Within Boltzmann equation in PET-MAD, on a structure that the potential relaxed and DFT didn't, SnMgAg2Te4 (space group I-4) (temperature: 300) is found to have a mean lattice thermal conductivity at 300 K by the Boltzmann equation in a learned potential of 1.23 W/(m K), a lattice thermal conductivity in its best direction at 300 K by the Boltzmann equation in a learned potential of 1.23 W/(m K), a lattice thermal conductivity in its worst direction at 300 K by the Boltzmann equation in a learned potential of 1.22 W/(m K), a ratio of the best direction's lattice thermal conductivity to the worst's at 300 K by the Boltzmann equation in a learned potential of 1.01, a mean lattice thermal conductivity with one isotope of each element at 300 K by the Boltzmann equation in a learned potential of 1.23 W/(m K) and a mean width of the phonons, as a share of their frequency, at 300 K by the Boltzmann equation in a learned potential of 4.04 %.
Within Boltzmann equation in PET-MAD, on a structure that the potential relaxed and DFT didn't, ordered Hg0.5Cd0.5S (space group I-42d) (temperature: 300, grain: 50) is found to have a mean lattice thermal conductivity at 300 K by the Boltzmann equation in a learned potential of 0.65 W/(m K), a lattice thermal conductivity in its best direction at 300 K by the Boltzmann equation in a learned potential of 0.71 W/(m K), a lattice thermal conductivity in its worst direction at 300 K by the Boltzmann equation in a learned potential of 0.62 W/(m K), a ratio of the best direction's lattice thermal conductivity to the worst's at 300 K by the Boltzmann equation in a learned potential of 1.15, a mean lattice thermal conductivity with one isotope of each element at 300 K by the Boltzmann equation in a learned potential of 0.66 W/(m K) and a mean width of the phonons, as a share of their frequency, at 300 K by the Boltzmann equation in a learned potential of 6.77 %.